DFT results

Ca₆F₁₆GdNa (space group P6̄m2)
functional: PBE0
formation energy per atom: -3.83 eV per atom

In₂₀IrSb₁₉ (space group I4̄)
functional: r2SCAN+rVV10
formation energy per atom: -0.14 eV per atom

O₂₂Ta₇Y₃ (space group P3̄1c)
functional: HSE06
formation energy per atom: -3.20 eV per atom

BaFeO₄ (space group Pnma)
functional: HSE06
formation energy per atom: -1.56 eV per atom

PbMgO3 (space group R3c)
functional: r2SCAN
formation energy per atom: -1.79 eV per atom

CsRb5BaBi4Zr4O18 (space group P2/m)
functional: r2SCAN
formation energy per atom: -2.38 eV per atom

Na3VO4 (space group I-42m)
functional: r2SCAN
formation energy per atom: -2.34 eV per atom
lab value: Na3VO4 (phase not stated): formation enthalpy = -1756 kJ/mol (hexagonal)

Hf2TiGe2 (space group P4/mbm)
functional: r2SCAN
formation energy per atom: -0.76 eV per atom

NO₃TaTi (space group P2₁/c)
functional: HSE06
formation energy per atom: -2.58 eV per atom

SiV₃ (space group P4₂/n)
functional: r2SCAN
formation energy per atom: -0.38 eV per atom
lab value: SiV3 (Pm-3n): formation enthalpy = -36 kcal/mol (298 K)

ZnBeF4 (space group I41/a)
functional: r2SCAN
formation energy per atom: -2.97 eV per atom

NaTaTe₂ (space group P6₃/mmc)
functional: r2SCAN+rVV10
formation energy per atom: -0.61 eV per atom